{"formula": "gas-phase dissociative electron attachment e⁻ + MoCp(OMe)2 → MoCp(OMe) + OCH3⁻", "xc": "PBE0-D3(BJ)//ωB97X-D3(BJ)", "remark": "not checked against measurements", "0 K thermochemical limit for the reaction [eV]": 1.67}
{"formula": "amorphous oxide with a metal composition of In:Ga:Zn = 2:1:1", "case": "O atom (bonded to 1 In, 1 Ga and 2 Zn; to 3 In and 1 Ga without the defect; 3.79 Å from the defect) at an O vacancy holding one H (charge -1; as H on metal; the missing O was bonded to 3 In and 1 Zn; nearest metals In at 2.0 Å, In at 2.1 Å, Zn at 2.3 Å, In at 2.5 Å and Zn at 3.3 Å)", "xc": "r2SCAN", "remark": "not checked against measurements; a learned potential made the glass; it may ionize in a larger cell; metals trap two of the electrons, and in HSE06 such forms are almost never as stable as charge +1; includes a lasting rearrangement of the glass; without the cell's charged background, about 0.2 eV higher per unit of positive charge; with the core hole its sign may differ", "initial-state O 1s core-level binding energy shift relative to the O average in the defect-free film [eV]": -0.62, "ΔEB(O 1s, initial state) with respect to the same site in the defect-free cell [eV]": -0.42}